| crystal | system | theory | remark | E_B(Cl 2p3/2) − E_B(Cl 2p3/2, Cl bonded to B in BCl₃ gas) [eV] | Cl 2p3/2 CLS in the initial-state approximation, relative to Cl bonded to B in isolated BCl₃ molecules [eV] | Cl 2p3/2 BE shift due to final-state effects, referenced to Cl bound to B in BCl₃ vapor [eV] |
|---|---|---|---|---|---|---|
| surface-hydroxylated m-HfO₂(001) (7.6 OH_br/nm²) | Cl atom (bonded to B; accepting an H bond from O; one of 2 alike) of intact adsorbed BCl3, areal coverage of 0.95 per square nanometer | r2SCAN ΔSCF on r2SCAN+rVV10 geometries | not checked against measurements | -2.59 | -1.18 | -1.41 |